DFT results

crystal & symmetry & case & theory & E$_{vac}$ − E$_{VBM}$ [eV] \\
\hline
sillimanite (Al$_{2}$SiO$_{5}$) & - & (2 1 0) slab, a half-occupied layer of AlO termination above a half-occupied layer of O, a half-occupied layer of O, a half-occupied layer of SiO$_{2}$, a half-occupied layer of Al, a half-occupied layer of SiO$_{2}$, a half-occupied layer of O, a half-occupied layer of O, AlO, Al, a half-occupied layer of AlO and O, from the bulk band edges & r²SCAN & 8.01 \\
strontium copper iridium oxide (Sr$_{3}$CuIrO$_{6}$) & C2/c, #15 & (1 1 0) slab, Cu termination above O, from the bulk band edges & r²SCAN & 3.79 \\
barium copper fluoride (BaCuF$_{4}$) & Cmc2$_{1}$, #36 & (1 1 0) slab, F termination above Ba, from the bulk band edges & HSE06 & 6.55 \\
lanthanum yttrium selenide (LaY$_{3}$Se$_{6}$) & P2$_{1}$/m, #11 & (0 0 1) slab, a half-occupied layer of Y termination above Se, from the bulk band edges & r2SCAN+rVV10 & 4.83 \\
intermetallic Ba$_{3}$Sn$_{2}$ & P4$_{3}$2$_{1}$2, #96 & (1 0 2) slab, Ba termination above Ba and 2 Ba, from the bulk band edges & r²SCAN & 2.25 \\
CrCl2 & Pnnm & (100) surface, ending in Cl over Cr, from the bulk band edges & HSE06 & 7.24 \\
NaMgAs & P4/nmm & (100) surface, ending in half a plane of NaMgAs over NaMgAs, from the bulk band edges & HSE06 & 4.47 \\
ferroelectric SrBi$_{2}$Ta$_{2}$O$_{9}$ & - & (1 0 0) slab, a half-occupied layer of O termination above Bi, from the bulk band edges & HSE06 & 8.57 \\
magnesium cadmium zinc selenide (Mg$_{2}$CdZn$_{2}$Se$_{5}$) & Imm2, #44 & (0 1 0) slab, CdSe termination above ZnSe, from the bulk band edges & r2SCAN+rVV10 & 6.04 \\
AgGeTaO$_{5}$ & C2/c, #15 & (0 0 1) slab, a half-occupied layer of AgGeO termination above O, from the bulk band edges & r²SCAN & 7.21 \\
monoclinic ZrMo$_{2}$O$_{8}$ & C2/c, #15 & (0 0 1) slab, O termination above O and O, from the bulk band edges & HSE06 & 9.16 \\
Mg(NH$_{3}$)(H$_{5}$BN)$_{2}$ & P2$_{1}$/c, #14 & (0 0 1) slab, N (out of NH) termination above a half-occupied layer of H, H (out of NH) and HB, from the bulk band edges & r2SCAN+rVV10 & 7.22 \\